Computed values

compound & space group & case & functional & remark & result \\
\hline
Ir & Fm-3m & interstitial Ar, most stable site, Ar next to 4 Ir, Ar taken from Ar gas & RPBE on rescaled r2SCAN geometries & not checked against measurements; the small cell strains the interstitial, raising its energy & solution energy E$_{sol}$ excluding zero-point energy 15.58 eV; ΔE$_{sol}$ (with r2SCAN ZPE correction) 15.65 eV \\
rock-salt MgO with 4 Al for Mg and 2 Mg vacancies in 16 formula units & - & lowest arrangement found, stress-free, space group C2/m, pseudocubic axes a ≤ b ≤ c & PBEsol on r2SCAN+rVV10 geometries & not checked against measurements & a-axis Born effective charge averaged over the O atoms -1.96 e; mean oxygen dynamical effective charge along the b axis -1.92 e; mean oxygen Born dynamical charge along c -1.93 e \\
restructured bare β-Si$_{3}$N$_{4}$(0001) surface & - & one impact of a neutral 25 eV Cl atom, incident along the normal, aimed at a point 0.1 Å from the highest Si atom, on a line that passes 0.10 Å from Si 0.6 Å below the top and 1.66 Å from N at the top, slab at 0 K, depths below the host's highest atom, negative above it & r2SCAN molecular dynamics & one trajectory, not a mean & depth of the impinging particle after 0.8 fs of simulation time -3.16 Å; depth of the impinging particle after 6.1 fs of simulation time -2.53 Å; depth of the impinging particle after 11.5 fs of simulation time -1.90 Å; depth of the impinging particle after 16.8 fs of simulation time -1.27 Å; depth of the impinging particle after 22.3 fs of simulation time -0.75 Å; depth of the impinging particle after 29.6 fs of simulation time -0.65 Å \\
a-SiO$_{2}$ with 4.1 surface OH sites per nm² & - & band of the O-H stretch of hydrogen-bonded OH bonded to Si (the lower in wavenumber of 2 such; one mode per cell) at the reacting site before the step (O)2Hf(NEtMe)2* + H2O → (O)2Hf(NEtMe)(OH)* + HNEtMe (earlier: Hf(NEtMe)4 binds at O-H and loses NEtMe as HNEtMe, then the grafted group loses NEtMe as HNEtMe to another O-H), 1.5 nm² cell & rev-vdW-DF2 & not checked against measurements; one small patch, and a learned potential made the glass & integrated IR absorption intensity per cell, polarised along the surface normal 0.7 km/mol \\
θ-CuAl$_{2}$ (112)[1-10] symmetric tilt grain boundary with Ag replacing Cu & - & 1.21 solute atoms per nm² & LAK + Landauer transport & the same calculation in r2SCAN missed its lab check on pure metals' clean boundaries; may include another fault beside the boundary; a lower structure may exist; may not be converged & RA_doped − RA_clean 0.007 fΩ m²; areal resistance 0.619 fΩ m²; R̄ 37.6 %; area-normalized Landauer conductance 0.6074 ×10¹⁵ S/m² \\
two MoSSe layers sliding from AbA BcB to AbA CaC stacking, the top one Se-Mo-S and the bottom one S-Mo-Se from below & - & under a vertical pressure of 4 GPa, sites lettered from the bottom, anions in capitals & LDA & not checked against measurements & monolayer C$_{11}$^2D 135.2 N/m; monolayer C$_{12}$^2D 29.4 N/m \\
gas-phase insertion Ti(CH3)2Cp2 + SiCl2 → Ti(SiCl2CH3)(CH3)Cp2 & - & - & ωB97X-D3(BJ) & - & activation entropy ΔS‡ at 298 K and 1 bar for the singlet pathway from isolated reactants -174.7 J/(mol K); zero-point energy correction to the activation enthalpy from separated reactants (singlet pathway) 2.7 kJ mol⁻¹ \\
antipolar orthorhombic (Pbca) HfO$_{2}$ co-doped with 6.25 cat.% Al and 6.25 cat.% Ta & - & clamped to the polar phase's (001) plane at +2% biaxial strain, in its own lowest orientation, one quasi-random Hf28Al2Ta2O64 cell & r²SCAN & not checked against measurements & shortest lattice parameter of the pseudocubic cell 4.898 Å; intermediate pseudocubic lattice parameter 5.091 Å; long-axis lattice parameter of the pseudocubic cell 5.362 Å \\
•N≡Ga3 dangling bond with an added F, near the interface of Al$_{2}$O$_{3}$ on GaN(0001) & - & 1.3 Å into the GaN from interface 2, the N face, (000-1), of GaN against Al2O3 & HSE06 & one site in one model; the passivant doesn't stay bonded at the defect; the defect moves or rebonds away from this site; this method missed its lab check & isotropic N-14 hyperfine coupling constant of the atom with the largest spin density, charge state -1 36.2 MHz \\
an extra Mn atom in hydrogenated amorphous silicon nitride (SiN:H) with 20% H & - & charge +1, Fermi level at mid-gap, mean over cells' lowest sites & HSE06 on r2SCAN geometries & not checked against measurements; the glass is a bond-switching model; charge or spin leaves the guest in some cells; the guest binds to a flaw of the glass in some cells & formation energy with μ_Mn set to the energy of an isolated Mn atom -1.26 eV \\
single Ag adatom at a triangular-microfacet step edge (B step) on the (111) face of Au & - & - & transition-state theory on r2SCAN+rVV10 & this method missed its lab check on barriers & adatom jump rate per path on the terrace at 25 °C 6.3e+10 s⁻¹ \\
product complex of the gas-phase ligand exchange Ru(acac)2(CO)2 + Al(CH3)3 → Ru(acac)(CH3)(CO)2 + Al(acac)(CH3)2 & - & singlet; acac: acetylacetonate & PW6B95-D3(BJ)//ωB97X-D3(BJ) & not checked against measurements & relative enthalpy ΔH at 298 K (isolated reactants taken as zero) -171.1 kJ mol⁻¹ \\